| Formula | Symmetry | Theory | Result |
|---|---|---|---|
| LaMgIrO6 | P312, No. 149 | DFT (r2SCAN) | computed band gap with SOC 0.00 eV |
| C2H18N8O8P2 | P-1, No. 2 | r²SCAN+rVV10 shifted to the HSE06 gap | refractive index at 589 nm in a direction 7° from the b axis 1.51; index of refraction at 589 nm for light polarized 33° from the c-axis 1.61; n(589 nm) at 24° from the a axis 1.64 |
| Y4RhIn12 | Im-3m, No. 229 | DFT (r2SCAN) | yttrium 4d density of states at the Fermi energy per eV per yttrium atom 0.40; rhodium 4d density of states at the Fermi energy per eV per rhodium atom 0.26; indium 5s density of states at the Fermi energy per eV per indium atom 0.045; indium 5p density of states at the Fermi energy per eV per indium atom 0.17 |
| LaZn2Sn2 | Cmcm, No. 63 | DFT (r2SCAN) | hyperbolic bandwidth 0.00 eV; ⟨ε2^inter⟩ (800–2500 nm) 42 |
| Cs4KNaSb2 | P-6m2, No. 187 | DFT (r2SCAN) | r2SCAN band gap without spin-orbit coupling 0.64 eV |
| Mn2TiAl | P4/mmm, No. 123 | DFT (r2SCAN) | average QTAIM charge of Mn -0.65 e; average QTAIM charge of Ti 1.06 e; average QTAIM charge of Al 0.23 e |
| MnCoPt6 | P4/mmm | r²SCAN+SOC | magnetocrystalline anisotropy coefficient 2.41 MJ/m³; MCA energy 0.89 meV per magnetic atom |
| Y2Fe2Si2C | C2/m, No. 12 | DFT (r2SCAN) | yttrium 4d density of states at the Fermi energy per eV per yttrium atom 0.32; iron 3d density of states at the Fermi energy per eV per iron atom 0.53; silicon 3p density of states at the Fermi energy per eV per silicon atom 0.13; carbon 2p density of states at the Fermi energy per eV per carbon atom 0.080 |
| Y4Si3S12 | R3c | r²SCAN shifted to the HSE06 gap | long-wavelength refractive index 2.48; electronic dielectric constant 6.13; index of refraction n for 589 nm light 2.60; long-wavelength refractive-index anisotropy 0.015; birefringence at 589 nm 0.014; Vd 16 |
| YSiF7 | P21, No. 4 | DFT (r2SCAN) | electron occupation of the 4d subshell per yttrium atom 0.9; occupied Y 4d band center relative to the valence band maximum -2.65 eV; electron occupation of the 3p subshell per silicon atom 0.6; occupied Si 3p band center relative to the valence band maximum -4.48 eV; electron occupation of the 2p subshell per fluorine atom 5.6; occupied F 2p band center relative to the valence band maximum -1.91 eV |
| RuIr3Si2 | Pmc21, No. 26 | DFT (r2SCAN) | density of states at the Fermi level 0.40 per eV per atom |
| Mg2Ru5SnSi2 | P4/mbm | DFT (r2SCAN) | electron occupation of the 4d subshell per ruthenium atom 7.7; EF-referenced center of mass of the occupied Ru 4d partial DOS -2.19 eV; electron occupation of the 5s subshell per tin atom 1.2; EF-referenced center of mass of the occupied Sn 5s partial DOS -8.29 eV; electron occupation of the 5p subshell per tin atom 2.7; EF-referenced center of mass of the occupied Sn 5p partial DOS -3.68 eV |
| LaRhGeN | P4/nmm, No. 129 | DFT (r2SCAN) | elastic constant C11 192 GPa; elastic constant C12 102 GPa; elastic constant C13 111 GPa; elastic constant C33 277 GPa; elastic constant C44 64.5 GPa; elastic constant C66 77.2 GPa |
| LuYSi2O7 | C2, No. 5 | r²SCAN shifted to the HSE06 gap | direct absorption onset at α = 1 μm⁻¹ 7.19 eV; computed absorption onset relative to the band gap 0.63 eV; direct absorption onset at α = 10 μm⁻¹ 7.77 eV; α at 589 nm (direct transitions only) 0.00 per μm; theoretical maximum power conversion efficiency of a 0.5 μm thick solar cell from direct absorption 0.0 % |
| YMgSn | I4/mmm, No. 139 | DFT (r2SCAN) | dip position in the reflection spectrum 700 nm; dip reflectance 42 % |
| Ti5Ir4Ga | P4/mmm, No. 123 | DFT (r2SCAN) | L* (CIELAB colour) 74; CIELAB a* (+ red, − green) 0.00; CIELAB b* -4; chroma C* 4 |
| ZrPt6In | P4/mmm, No. 123 | DFT (r2SCAN) | shear modulus μ 82.0 GPa; tensile modulus 219 GPa; negative ratio of transverse to axial strain 0.34; calculated density 17.6 g cm⁻³; bulk modulus of elasticity 226 GPa; universal elastic anisotropy (AU) 0.39 |
| IrPdSn2 | Pmc21 | DFT (r2SCAN) | Ir–Sn nearest-neighbor distance 2.66 Å; Pd–Sn nearest-neighbor distance 2.67 Å |
| CaAl2Ge2 | P-3m1, No. 164 | DFT (r2SCAN) | bulk-to-shear modulus ratio 1.34; speed of longitudinal sound waves 5.89 km/s; transverse elastic wave velocity vt 3.61 km/s; average sound velocity 3.98 km/s; characteristic Debye temperature Θ 426 K; minimum phonon thermal conductivity 0.94 W/m·K |
| C4H12CoN2O6S2 | P21/c, No. 14 | r²SCAN+rVV10 | N–H nearest-neighbor distance 1.02 Å; H–C nearest-neighbor distance 1.09 Å; O–S nearest-neighbor distance 1.46 Å; N–Co nearest-neighbor distance 2.10 Å |
| Ir2CuSn | Fm-3m, No. 225 | DFT (r2SCAN) | iridium 5d density of states at the Fermi energy per eV per iridium atom 0.42; copper 3d density of states at the Fermi energy per eV per copper atom 0.18; tin 5s density of states at the Fermi energy per eV per tin atom 0.011; tin 5p density of states at the Fermi energy per eV per tin atom 0.096 |
| LaNiCuGa2 | P4/nmm, No. 129 | DFT (r2SCAN) | electron occupation of the 3d subshell per copper atom 9.7; EF-referenced center of mass of the occupied Cu 3d partial DOS -3.34 eV; electron occupation of the 4s subshell per gallium atom 1.2; EF-referenced center of mass of the occupied Ga 4s partial DOS -6.46 eV; electron occupation of the 4p subshell per gallium atom 2.4; EF-referenced center of mass of the occupied Ga 4p partial DOS -2.62 eV |
| CoICl | Pna21, No. 33 | r²SCAN+U+rVV10 | Co–Cl nearest-neighbor distance 2.29 Å; Co–I nearest-neighbor distance 2.60 Å |
| Na4ZnCr3O8 | R-3m, No. 166 | r²SCAN+U | ratio of absorption cross-section to particle volume for a small sphere suspended in water at wavelengths of 400 to 700 nm 1.4 μm²/μm³; ratio of absorption cross-section to particle volume for a small sphere suspended in water at wavelengths of 700 to 1350 nm 2.4 μm²/μm³ |